DFT results

| compound | space group | system | theory | result |
|---|---|---|---|---|
| rhombohedral CaPdLiZn | R3m, rhombohedral | - | vdW-DF | density of states within about 0.2 eV of the Fermi energy 0.468 states/eV per atom; average electron speed at the Fermi level 6.394 10⁵ m/s |
| hexagonal KScO₂ | P6₃/mmc, hexagonal | - | B1WC | calculated direct gap Eg,dir 5.811 eV |
| trigonal LaAgCdSb₂ | P3m1, trigonal | - | SCAN+rVV10 | calculated energy gap 0.2 eV |
| tetragonal Cd₂GeSiSb₄ | I-4, tetragonal | - | DFT-r2SCAN | lowest Γ-point phonon frequency excluding acoustic modes (imaginary reported as negative) 37.64 cm⁻¹; orientation-averaged phonon thermal conductivity at 300 K 5.910 W/m-K; phonon thermal conductivity perpendicular to the c-axis at 300 K 6.087 W/m-K; c-axis component of the lattice thermal conductivity tensor at 300 K 5.556 W/m-K; average κL at 300 K (isotopically pure) 5.990 W/m-K |
| tetragonal Sr₂In₂O₅ | I-42m, tetragonal | - | DFT-r2SCAN | static relative permittivity 11 |
| monoclinic LaAg₃Si | Cm, monoclinic | using the LaAg₃Ga cell parameters | DFT-HSE06 | calculated energy gap 0.0 eV |
| tetragonal Rb₂MgSiS₄ | I-42m, tetragonal | - | PET-OMAD-S (machine-learned potential) | formation enthalpy -1.2 eV per atom |
| monoclinic Ba₂TcH₇ | Cm, monoclinic | shear strain of +4.5% between the [001] and [010] directions | DFT-HSE06 | calculated energy gap 2.7 eV |